Calculated properties

NiPbCl6 (R-3) by hybrid DFT (HSE06) → theoretical min. direct gap 1.589 eV